Simulation summary

formula; space group; case; theory; remark; theoretical band gap [eV]
rhombohedral Mn1 Ni1 S1 Te1; R3m; -; rVV10; -; 0.00
orthorhombic Cl1 O3 Se1 Tm1; Pnma; (010) facet, t_film = 10.3 Å; PBEsol; doubtful: the gap is so narrow that the bands may be crossed or inverted; 0.11
Sc3NiZn2; P4/mmm; (110) surface, 9.1 Å film; HISS; -; 0.00
tetragonal Au1 Mg1 Zn2; I4/mmm; -; HISS+SOC; -; 0.00